First-principles data

SnGe2Si (Cm), Cm order with 62% unlike pairs by LDA => heat of formation 0.06 eV per atom
RbKLa2Se4 (C2/m) by PBE => average distance from the Se site to its 6 nearest neighbors 3.249 Å
TaV5C4Si2 (P-3m1) by PET-OMat-S (machine-learned potential) => heat of formation -0.56 eV per atom
zinc-blende ZnS (F-43m) by HSE06@PBE => theoretical lowest direct bandgap 3.182 eV [observed: band gap 3.8 eV (zincblende, direct)]
pyrite-type ruthenium disulfide (Pa-3), +1.5% biaxial strain parallel to (001) by r2SCAN => calculated density 5.992 g/cm^3, mean distance to the closest neighbouring atom 2.253 Å, distance from sulfur to the closest atom in its first coordination shell 2.198 Å, longest S bond length in the first coordination shell 2.391 Å, relative change in the (001) interplanar spacing -0.387 % [observed: unstrained RuS2 (C2 type, Pa-3): density 6.14 g/cm³]
Mn6RuPtC2 (P4/mmm) by PBEsol (remark: doubtful) => calculated density 9.929 g/cm^3, mean distance to the closest neighbouring atom 2.039 Å, lattice constant a 3.751 Å, c 7.724 Å, average distance from the C site to its 6 nearest neighbors 1.899 Å
Sn6C5Ge (Cm) by PBE => heat of formation 0.76 eV per atom
tungsten mononitride (P63/mmc) by PET-OMAD-S (machine-learned potential) => θ_D from elastic constants 561.1 K